DFT results

- InGaZnO4 (indium gallium zinc oxide) (P2/m), Ga-on-Zn antisite next to an In vacancy, Ga and Zn ordered in rows, charge -1, spin 1/2, on the In site with 6 O at a mean 2.19 Å, about Cs symmetry, nucleus: In with 6 O at 2.10 to 2.27 Å, 2.22 Å from the atom with the most spin, mean of 2 alike: HSE06 indium-115 quadrupole coupling constant eQV_zz/h 154 MHz, η_Q 0.54, Voronoi atomic spin population ρ -0.005 electrons, l = 0 projected spin population in the atom's PAW sphere -0.003 electrons, p-projected spin magnetization within the atom's PAW sphere -0.005 electrons
- cubic In2O3, Ca atom occupying an In lattice site, charge 0, spin 1/2, on the In site with 6 O at a mean 2.18 Å, about C1 symmetry, nucleus: In with 6 O at 2.13 to 2.20 Å, 2.16 Å from the atom with the most spin: PBEsol on HSE06 geometries (remark: a lower, rearranged state exists) indium-115 quadrupole coupling constant eQV_zz/h -83.9 MHz, Voronoi atomic spin population ρ -0.006 electrons